{"formula": "a-Si₂N₂O with NH₂, OH and NH surface densities of 1.7, 3.4 and 3.4 nm⁻²", "case": "reaction O-H* + Hf(OtBu)4 → O-Hf(OtBu)3* + tBuOH (Hf(OtBu)4 = tetrakis(tert-butoxo)hafnium), 1.18 nm² periodic slab, gas held at 10 Pa", "xc": "transition-state theory on optB88-vdW//r2SCAN+rVV10", "remark": "r2SCAN+rVV10 missed its lab check on sticking probabilities; a lower, reacted state exists; crowded by its periodic images; its edge-sharing tetrahedra may be unusually reactive; one patch of a glass that a learned potential made; the slab has a lower form", "Arrhenius Ea of the reaction from the adsorbed state at 250 °C [eV]": 0.26, "log10[k(250 °C)/s⁻¹] for the adsorbed precursor state reacting": 10.2, "log10 of the backward rate constant (s⁻¹) at 250 °C": 11.6, "log10 of the reactive sticking coefficient at 250 °C": 0.0}
{"formula": "monoclinic HfO₂(001) after amination to coverages of 3.8 nm⁻² bridging NH₂ and 3.8 nm⁻² bridging OH", "case": "reaction N-H* + MoO2Cl2 → N-MoO2Cl* + HCl, 1.06 nm² periodic slab, gas held at 10 Pa", "xc": "transition-state theory on optB88-vdW//r2SCAN+rVV10", "remark": "r2SCAN+rVV10 missed its lab check on sticking probabilities; a higher saddle may lie on the way; the slab has a lower form", "Arrhenius Ea of the reaction from the adsorbed state at 250 °C [eV]": 0.99, "log10[k(250 °C)/s⁻¹] for the adsorbed precursor state reacting": 3.0, "log10 of the backward rate constant (s⁻¹) at 250 °C": 8.6, "log10 of the reactive sticking coefficient at 250 °C": -0.2}
{"formula": "amorphous SiO2 with 4.1 OH per nm²", "case": "reaction [C6H5O]* + Ru(tmm)(CO)3 → [C6H5O]Ru(tmm)(CO)2* + CO (Ru(tmm)(CO)3 = tricarbonyl(trimethylenemethane)ruthenium) at a full inhibitor layer of phenol (bound by phenol + OH* → C6H5O* + H2O; 4.1 per nm²), 1.45 nm² cell, gas at 10 Pa", "xc": "transition-state theory on rev-vdW-DF2//r2SCAN+rVV10", "remark": "not checked against measurements; from a constrained structure, not a true saddle; one patch of a glass that a learned potential made; the slab has a lower form; with estimated vibrations", "Arrhenius Ea of the reaction from the adsorbed state at 250 °C [eV]": 4.65, "log10[k(250 °C)/s⁻¹] for the adsorbed precursor state reacting": -32.9, "log10 of the reactive sticking coefficient at 250 °C": -47.3}
{"formula": "clean TiN(100)", "case": "reaction Ru(EtCp)2 → C14H17Ru* + H* (by C-H scission, on the surface's metal atoms; Ru(EtCp)2 = bis(ethylcyclopentadienyl)ruthenium) at a full inhibitor layer of butanoic acid (bound by nPrCOOH → C4H7O2* + ½ H2; 5.6 per nm²), 1.78 nm² periodic slab, gas held at 10 Pa", "xc": "transition-state theory on optB88-vdW//r2SCAN+rVV10", "remark": "not checked against measurements; from a constrained structure, not a true saddle; with estimated vibrations", "Arrhenius Ea of the reaction from the adsorbed state at 250 °C [eV]": 4.58, "log10[k(250 °C)/s⁻¹] for the adsorbed precursor state reacting": -30.7, "log10 of the reactive sticking coefficient at 250 °C": -42.3}
{"formula": "amorphous WO₃ surface bearing 4.1 OH groups per square nanometer, a model of the native oxide on W metal", "case": "reaction Ru(tmm)(CO)3 → Ru(tmm)(CO)2* + CO (Ru(tmm)(CO)3 = tricarbonyl(trimethylenemethane)ruthenium) at a full inhibitor layer of 3-hexyne (bound by hexyne + H* → C6H11*; 2.7 per nm²), less one molecule per cell,, 1.46 nm² periodic slab, gas held at 10 Pa", "xc": "transition-state theory on r2SCAN+rVV10", "remark": "not checked against measurements; from a constrained structure, not a true saddle; one patch of a glass that a learned potential made; with estimated vibrations", "Arrhenius Ea of the reaction from the adsorbed state at 250 °C [eV]": 1.93, "log10 of the prefactor of the reaction from the adsorbed state in s⁻¹ at 250 °C": 13.0, "log10[k(250 °C)/s⁻¹] for the adsorbed precursor state reacting": -5.6, "log10 of the backward rate constant (s⁻¹) at 250 °C": 7.8, "log10 of the reactive sticking coefficient at 250 °C": -17.3}
{"formula": "clean Rh(111)", "case": "reaction [C6H6N]* + MoO2Cl2 → Cl* + [C6H6N]MoO2Cl at a full inhibitor layer of aniline (bound by aniline → C6H6N* + ½ H2; 3.0 per nm²), 0.99 nm² periodic slab, gas held at 10 Pa", "xc": "transition-state theory on optB88-vdW//r2SCAN+rVV10", "remark": "not checked against measurements; an unconfirmed saddle; its electronic state is in doubt; r2SCAN+rVV10's magnetism here may be an artefact; with estimated vibrations", "Arrhenius Ea of the reaction from the adsorbed state at 400 °C [eV]": 0.95, "log10[k(400 °C)/s⁻¹] for the adsorbed precursor state reacting": 6.1, "log10 of the backward rate constant (s⁻¹) at 400 °C": 11.4, "log10 of the reactive sticking coefficient at 400 °C": -3.9}
{"formula": "a-Si₃N₄ with an areal density of 4.3 per nm² for NH₂ and 4.3 per nm² for NH", "case": "reaction Ru(tmm)(CO)3 → Ru(tmm)(CO)2* + CO (Ru(tmm)(CO)3 = tricarbonyl(trimethylenemethane)ruthenium) at a full inhibitor layer of pinacolborane (bound by HBpin + H* → BC6H12O2* + H2; 1.7 per nm²), less one molecule per cell,, 1.16 nm² periodic slab, gas held at 10 Pa", "xc": "transition-state theory on HSE06-D3(BJ)//r2SCAN+rVV10", "remark": "not checked against measurements; an unconfirmed saddle; its edge-sharing tetrahedra may be unusually reactive; one patch of a glass that a learned potential made; the slab has a lower form; with estimated vibrations", "Arrhenius Ea of the reaction from the adsorbed state at 250 °C [eV]": 1.76, "log10[k(250 °C)/s⁻¹] for the adsorbed precursor state reacting": -3.4, "log10 of the backward rate constant (s⁻¹) at 250 °C": 2.6, "log10 of the reactive sticking coefficient at 250 °C": -13.5}
{"formula": "bare Cu(111)", "case": "reaction Ru(chd)(CO)3 → Ru(chd)(CO)2* + CO* (Ru(chd)(CO)3 = tricarbonyl(1,3-cyclohexadiene)ruthenium) at a full inhibitor layer of acetylacetone (enol) (bound by Hacac → C5H7O2* + ½ H2; 2.7 per nm²), 1.48 nm² cell, gas at 10 Pa", "xc": "transition-state theory on optB88-vdW//r2SCAN+rVV10", "remark": "not checked against measurements; an unconfirmed saddle; the inhibitors move aside, over an unknown barrier; with estimated vibrations", "Arrhenius Ea of the reaction from the adsorbed state at 250 °C [eV]": 1.10, "log10[k(250 °C)/s⁻¹] for the adsorbed precursor state reacting": 1.9, "log10 of the backward rate constant (s⁻¹) at 250 °C": -1.9, "log10 of the reactive sticking coefficient at 250 °C": -12.5}
{"formula": "clean W(110)", "case": "reaction C6H5* + H2O → C6H6 + OH* at a full inhibitor layer of C6H6 (bound by C6H6 → C6H5* + ½ H2; 2.7 per nm²), 1.48 nm² periodic slab, gas held at 10 Pa", "xc": "transition-state theory on rev-vdW-DF2//r2SCAN+rVV10", "remark": "r2SCAN+rVV10 missed its lab check on layers' densities and losses; includes a rearrangement of the surface", "Arrhenius Ea of the reaction from the adsorbed state at 250 °C [eV]": 0.01, "log10[k(250 °C)/s⁻¹] for the adsorbed precursor state reacting": 12.7}
{"formula": "clean Mo(110)", "case": "reaction [C6H13S]* + MoCl5 → Cl* + [C6H13S]MoCl4* at a full inhibitor layer of hexanethiol (bound by HexSH → C6H13S* + ½ H2; 5.9 per nm²), 1.54 nm² periodic slab, gas held at 10 Pa", "xc": "transition-state theory on rev-vdW-DF2//r2SCAN+rVV10", "remark": "not checked against measurements; each molecule is taken to wait as the bound ion; from a constrained structure, not a true saddle; the adsorbed precursor is ionized, so this holds only at about one per cell; the top may be a constrained point on the way into the layer; with estimated vibrations", "Arrhenius Ea of the reaction from the adsorbed state at 400 °C [eV]": 2.78, "log10[k(400 °C)/s⁻¹] for the adsorbed precursor state reacting": -8.7, "log10 of the forward turnover frequency in s⁻¹ at 400 °C, neglecting the reverse reaction": -13.9}
{"formula": "bare Ru(0001)", "case": "reaction TiBr4 → TiBr3* + Br* at a full inhibitor layer of (dimethylamino)trimethylsilane (bound by SiMe3(NMe2) → SiC5H14N* + ½ H2; 1.9 per nm²), 1.57 nm² cell, gas at 10 Pa", "xc": "transition-state theory on r2SCAN+rVV10", "remark": "not checked against measurements; from a constrained structure, not a true saddle; the adsorbed precursor is ionized, so this holds only at about one per cell; the inhibitors move aside, over an unknown barrier; the top may be a constrained point on the way into the layer; with estimated vibrations", "Arrhenius Ea of the reaction from the adsorbed state at 400 °C [eV]": 0.17, "log10 of the prefactor of the reaction from the adsorbed state in s⁻¹ at 400 °C": 12.8, "log10[k(400 °C)/s⁻¹] for the adsorbed precursor state reacting": 11.6, "log10 of the forward turnover frequency in s⁻¹ at 400 °C, neglecting the reverse reaction": 4.0}
{"formula": "bare Pnma-NiSi(010) (b < a, c)", "case": "reaction MoO2Cl2 → MoOCl2* + O* at a full inhibitor layer of aniline (bound by aniline → C6H6N* + H*; 2.7 per nm²), 1.13 nm² periodic slab, gas held at 10 Pa", "xc": "transition-state theory on rev-vdW-DF2//r2SCAN+rVV10", "remark": "not checked against measurements; the slab has a lower form; with estimated vibrations", "Arrhenius Ea of the reaction from the adsorbed state at 400 °C [eV]": 1.12, "log10[k(400 °C)/s⁻¹] for the adsorbed precursor state reacting": 4.8, "log10 of the backward rate constant (s⁻¹) at 400 °C": 10.4, "log10 of the forward turnover frequency in s⁻¹ at 400 °C, neglecting the reverse reaction": 4.1}
{"formula": "bare C54-TiSi2(001)", "case": "reaction Hf(NMe2)4 → C8H23HfN4* + H* (by C-H scission; Hf(NMe2)4 = tetrakis(dimethylamido)hafnium) at a full inhibitor layer of (dimethylamino)trimethylsilane (bound by SiMe3(NMe2) → SiC3H9* + C2H6N*; 1.3 per nm²), 1.57 nm² cell, gas at 10 Pa", "xc": "transition-state theory on r2SCAN+rVV10", "remark": "not checked against measurements; the slab has a lower form; with estimated vibrations", "Arrhenius Ea of the reaction from the adsorbed state at 250 °C [eV]": 0.92, "log10[k(250 °C)/s⁻¹] for the adsorbed precursor state reacting": -0.8, "log10 of the backward rate constant (s⁻¹) at 250 °C": 9.1, "log10 of the reactive sticking coefficient at 250 °C": -14.1}
{"formula": "monoclinic ZrO₂(-111) terminated by 4.5 bridging OH per nm² and carrying the product of the step O-H* + MoOF₄ → O-MoOF₃* + HF", "case": "reaction MoOF3* + H2 → MoHOF2* + HF, 1.33 nm² periodic slab, gas held at 10 Pa", "xc": "transition-state theory on optB88-vdW//r2SCAN+rVV10", "remark": "not checked against measurements; includes a rearrangement of the surface; the saddle may be that of another motion", "Arrhenius Ea of the reaction from the adsorbed state at 250 °C [eV]": 1.33, "log10[k(250 °C)/s⁻¹] for the adsorbed precursor state reacting": -0.5}
{"formula": "H-passivated Ge(100)-2×1 with each dimer atom bonded to one H", "case": "reaction Ge-H* + Si2H6 → Ge-SiH2(SiH3)* + H2, 1.28 nm² periodic slab, gas held at 10 Pa", "xc": "transition-state theory on optB88-vdW//r2SCAN+rVV10", "remark": "r2SCAN+rVV10 missed its lab check on sticking probabilities; other bonds change too", "Arrhenius Ea of the reaction from the adsorbed state at 250 °C [eV]": 1.54, "log10[k(250 °C)/s⁻¹] for the adsorbed precursor state reacting": -1.6, "log10 of the backward rate constant (s⁻¹) at 250 °C": -5.6, "log10 of the reactive sticking coefficient at 250 °C": -13.8}
{"formula": "hydroxylated rutile-type SnO₂(110) with 4.7 μ1-OH and 4.7 μ2-OH per nm²", "case": "reaction Ru(tmm)(CO)3 → Ru(tmm)(CO)2* + CO (Ru(tmm)(CO)3 = tricarbonyl(trimethylenemethane)ruthenium), 1.29 nm² periodic slab, gas held at 10 Pa", "xc": "transition-state theory on optB88-vdW//r2SCAN+rVV10", "remark": "r2SCAN+rVV10 missed its lab check on sticking probabilities; sensitive to the slab's thickness; with estimated vibrations", "Arrhenius Ea of the reaction from the adsorbed state at 250 °C [eV]": 1.51, "log10[k(250 °C)/s⁻¹] for the adsorbed precursor state reacting": -1.3, "log10 of the backward rate constant (s⁻¹) at 250 °C": 8.1, "log10 of the reactive sticking coefficient at 250 °C": -13.1}
{"formula": "Si0.5Ge0.5(100), with OH on each dimer's Si and H on its Ge, on alternate sides of the row", "case": "reaction O-H* + MoF6 → O-MoF5* + HF, 1.22 nm² cell, gas at 10 Pa", "xc": "transition-state theory on HSE06-D3(BJ)//r2SCAN+rVV10", "remark": "r2SCAN+rVV10 missed its lab check on sticking probabilities; an electron probably moves on adsorption; its electronic state is in doubt; one random arrangement of the alloy", "Arrhenius Ea of the reaction from the adsorbed state at 250 °C [eV]": 0.60, "log10[k(250 °C)/s⁻¹] for the adsorbed precursor state reacting": 5.3}
{"formula": "bare TaN(100) (cubic, distorted)", "case": "reaction MoCl5 → MoCl4* + Cl* at a full inhibitor layer of pyridine (bound by pyridine → C5H4N* + ½ H2; 5.2 per nm²), 1.54 nm² periodic slab, gas held at 10 Pa", "xc": "transition-state theory on r2SCAN+rVV10", "remark": "not checked against measurements; each molecule is taken to wait as the bound ion; from a constrained structure, not a true saddle; its electronic state is in doubt; the adsorbed precursor is ionized, so this holds only at about one per cell; the ideal slab's distortion is peculiar to this cell; the reference layer relaxed to a lower form; with estimated vibrations", "Arrhenius Ea of the reaction from the adsorbed state at 400 °C [eV]": 1.29, "log10 of the prefactor of the reaction from the adsorbed state in s⁻¹ at 400 °C": 10.4, "log10[k(400 °C)/s⁻¹] for the adsorbed precursor state reacting": 0.8, "log10 of the forward turnover frequency in s⁻¹ at 400 °C, neglecting the reverse reaction": 0.8}
{"formula": "Si(100)-(2×1), with one H on each dimer atom, carrying the product of Si-H* + Ru(C6H6)(chd) → Si-Ru(C6H6)(chd·H)*", "case": "reaction Ru(C6H6)(chd·H)* + H2 → Ru(chd·H)(H2)* + C6H6 (with the co-reactant's H-H bond parted), 1.18 nm² periodic slab, gas held at 10 Pa", "xc": "transition-state theory on rev-vdW-DF2//r2SCAN+rVV10", "remark": "not checked against measurements; a higher saddle may lie on the way; a lower path may exist; with estimated vibrations", "Arrhenius Ea of the reaction from the adsorbed state at 250 °C [eV]": 0.93, "log10[k(250 °C)/s⁻¹] for the adsorbed precursor state reacting": 2.4, "log10 of the reactive sticking coefficient at 250 °C": -10.0}
{"formula": "hydroxylated hexagonal La2O3(0001), with 10.0 OH per nm²", "case": "reaction [C4H9S]* + Hf(NMe2)4 → NMe2* + [C4H9S]Hf(NMe2)3 (Hf(NMe2)4 = tetrakis(dimethylamido)hafnium) at a full inhibitor layer of butanethiol (bound by BuSH + OH* → C4H9S* + H2O; 5.8 per nm²), less one molecule per cell,, 1.20 nm² cell, gas at 10 Pa", "xc": "transition-state theory on optB88-vdW//r2SCAN+rVV10", "remark": "not checked against measurements; from a constrained structure, not a true saddle; other bonds change too; the slab has a lower form; the surface has many forms, and lower ones may exist; with estimated vibrations", "Arrhenius Ea of the reaction from the adsorbed state at 250 °C [eV]": 4.35, "log10[k(250 °C)/s⁻¹] for the adsorbed precursor state reacting": -34.7, "log10 of the reactive sticking coefficient at 250 °C": -45.2}